formula  case  measured  method  remark  calculated widest gap near the Fermi level [eV]  calculated gap between filled and empty levels [eV]
chalcopyrite silver indium ditelluride  substitutional bismuth impurity at the indium site, 1 in 10  undoped AgInTe2 (I-42d): band gap = 1.0 eV (approximate)  HSE06 hybrid DFT  doubtful  1.114  1.114